Within HSE, HgLi2SiSSe3 [Cm, No. 8] (50% unlike-species pairs, Cm ordering) is found to have a total energy minus that of the Cm configuration in which 67% of pairs are unlike of 5.992 meV/atom.